Simulation summary

- PtSeSO8 (Cm), +0.8% biaxial strain in the (010) plane: HSE06+D3(BJ) calculated band-gap energy 3.62 eV
- AuBa2P (#225): M06-HF calculated band-gap energy 4.54 eV
- ZnLiAs (#216), in the unit cell of LiZnP: DD-r2SCANH calculated band-gap energy 1.64 eV; vs expt.: unstrained ZnLiAs (F-43m): band gap 1.51 eV
- InTlCaBr4 (#8): hybrid DFT (HSE06) calculated band-gap energy 3.78 eV
- Zn4MgSeS2Te2 (#8): hybrid DFT (HSE06) calculated band-gap energy 2.20 eV
- Ca2SrAs2P (#38): HISS+SOC calculated band-gap energy 0.87 eV
- V2W2SSe7 (#156): hybrid DFT (HSE06) calculated band-gap energy 0.00 eV
- CaC2-type BaO2, -4.5% (110) biaxial strain: GW (G0W0@HSE06) calculated band-gap energy 4.31 eV